DFT results

* the (20-23) twin boundary in WC-type MoP: r²SCAN shortest Mo–Mo interatomic distance 2.84 Å, closest Mo-P approach 2.38 Å, shortest P–P interatomic distance 2.29 Å
* Mo [Im-3m], under a constant hydrostatic pressure of 8 GPa, in tension along [100], other stresses relaxed, stress and strain counted from the hydrostatic state: r²SCAN minimum Mo–Mo distance at maximum stress among atoms that are neighbors in the unstrained crystal 2.76 Å, max. Mo-Mo interatomic distance at max. stress (zero-strain neighbor list) 3.51 Å